First-principles data

HSE06 with spin-orbit coupling gives ZrPo₃Cl₆ (P2, #3) a share of the conduction edge's spins on one axis in HSE06 of 99 %, a spin splitting at the conduction edge in HSE06 of 227 meV, a band gap with spin-orbit coupling in HSE06 of 1.02 eV, a share of the valence edge's spins on one axis in HSE06 of 99 %, a spin splitting at the valence edge in HSE06 of 373 meV and a linear coefficient of the conduction edge's spin splitting in HSE06 of 1.45 eV Å.
HSE06 with spin-orbit coupling predicts that PbAg₄SI₄ (P3m1, #156) has a share of the conduction edge's spins on one axis in HSE06 of 50 %, a spin splitting at the conduction edge in HSE06 of 33 meV, a band gap with spin-orbit coupling in HSE06 of 1.59 eV, a spin splitting at the valence edge in HSE06 of 0.000 meV, a Rashba coefficient of the conduction edge in HSE06 of 0.64 eV Å and a Rashba coefficient of the valence edge in HSE06 of 0.01 eV Å.
HSE06 with spin-orbit coupling gives Zr2Te3Cl8 (C2) a share of the conduction edge's spins on one axis in HSE06 of 76 %, a spin splitting at the conduction edge in HSE06 of 8 meV, a band gap with spin-orbit coupling in HSE06 of 1.40 eV, a spin splitting at the valence edge in HSE06 of 436 meV, a linear coefficient of the conduction edge's spin splitting in HSE06 of 0.11 eV Å and an overall share of the conduction edge's spins on one axis in HSE06 of 72 %.
HSE06 with spin-orbit coupling predicts that Cd₃IBr₅ (P31m, #157) has a share of the conduction edge's spins on one axis in HSE06 of 50 %, a spin splitting at the conduction edge in HSE06 of 0.000 meV, a band gap with spin-orbit coupling in HSE06 of 3.56 eV, a spin splitting at the valence edge in HSE06 of 0.000 meV, a Rashba coefficient of the conduction edge in HSE06 of 0.09 eV Å and a Rashba coefficient of the valence edge in HSE06 of 0.03 eV Å.
HSE06 with spin-orbit coupling gives CsBi3O4I2 (Amm2) a share of the conduction edge's spins on one axis in HSE06 of 51 %, a spin splitting at the conduction edge in HSE06 of 205 meV, a band gap with spin-orbit coupling in HSE06 of 1.99 eV, a share of the valence edge's spins on one axis in HSE06 of 90 %, a spin splitting at the valence edge in HSE06 of 9 meV and a Rashba coefficient of the conduction edge in HSE06 of 1.56 eV Å.
HSE06 with spin-orbit coupling predicts that TlGeI₂Br (Cm, #8) has a share of the conduction edge's spins on one axis in HSE06 of 85 %, a spin splitting at the conduction edge in HSE06 of 51 meV, a band gap with spin-orbit coupling in HSE06 of 0.92 eV, a share of the valence edge's spins on one axis in HSE06 of 79 %, a spin splitting at the valence edge in HSE06 of 2 meV and a Rashba coefficient of the conduction edge in HSE06 of 1.34 eV Å.
HSE06 with spin-orbit coupling gives SnAgTeI (P3m1, #156) a share of the conduction edge's spins on one axis in HSE06 of 50 %, a spin splitting at the conduction edge in HSE06 of 84 meV, a band gap with spin-orbit coupling in HSE06 of 1.12 eV, a spin splitting at the valence edge in HSE06 of 196 meV, a Rashba coefficient of the conduction edge in HSE06 of 1.30 eV Å and an overall share of the conduction edge's spins on one axis in HSE06 of 50 %.
HSE06 with spin-orbit coupling predicts that WTeBr4 (I4) has a share of the conduction edge's spins on one axis in HSE06 of 50 %, a spin splitting at the conduction edge in HSE06 of 181 meV, a band gap with spin-orbit coupling in HSE06 of 1.56 eV, a spin splitting at the valence edge in HSE06 of 29 meV, a linear coefficient of the conduction edge's spin splitting in HSE06 of 0.54 eV Å and an overall share of the conduction edge's spins on one axis in HSE06 of 50 %.